| formula | symmetry | case | functional | calculated electronic band gap [eV] |
|---|---|---|---|---|
| Mg3 O4 V1 | #13 | (100)-plane biaxial strain: -3.6%, cell clamped out of plane | GW (G0W0@r2SCAN) | 3.78 |